First-principles data

[DFT-r2SCAN] K₂BaThS₄ (#10), Br atom occupying a S lattice site (next to 2 Ba, 3 K and 1 Th), site fraction 1/16 (remark: doubtful: the moment doesn't fit the electron count, so bands are partly filled on this k-mesh): net spin moment of the cell = 0.667 μB, largest spin moment on one atom = 0.057 μB
[rVV10] Mo₃S₂SeTe₃ (#8), isolated sheet, 2 monolayers (remark: doubtful): ionization potential = 5.44 eV